First-principles data

At the HISS level, a sheet of CaOCl [C2/m] (3 layers) shows a computed energy band gap of 6.3 eV.

At the HISS level, a (100) slab of Cd₂HgTe₃ (approximately 14 Å in thickness, {11-20}-oriented with respect to the parent hexagonal axes) shows a computed energy band gap of 2.1 eV.

According to HSEsol, the Zr₃CoAl₃Sn₂ (101̄0) surface [P6̄2m] (6.0 Å thick layer) has a computed energy band gap of 0.0 eV.

At the HSE12 level, CoNi₅ [P4/mmm] shows a computed energy band gap of 0.0 eV.